Computed values

HfZr$_4$C$_2$N$_3$ in #8, F-on-C substitution (F$_\text{C}$) (site 1 of 2), 1 in 6 / GGA-PBEsol / lattice constant a: 5.639 Å / lattice constant b: 3.259 Å / lattice constant c: 13.37 Å / mean distance from the doped site to its 6 nearest neighbours: 2.470 Å / change in volume per atom: 0.542 %
ordered Ge$_{1.5}$Si$_{1.5}$N$_4$ in #159, Sb-on-Si substitution (Sb$_\text{Si}$), 1 in 6 / GGA-PBE / lattice constant a: 8.220 Å / lattice constant c: 5.851 Å / mean distance from the doped site to its 4 nearest neighbours: 2.062 Å / change in volume per atom: 4.675 %
Na$_2$PS$_3$ in #12, Ca-on-Na substitution (Ca$_\text{Na}$) (site 2 of 2), 1 in 12 / r²SCAN / lattice constant a: 6.729 Å / lattice constant b: 11.25 Å / lattice constant c: 7.585 Å / mean distance from the doped site to its 6 nearest neighbours: 2.849 Å / change in volume per atom: 0.957 %
Ge$_7$Si$_5$ in #1 / GGA-PBE / lattice constant a: 3.987 Å / lattice constant b: 6.900 Å / lattice constant c: 10.54 Å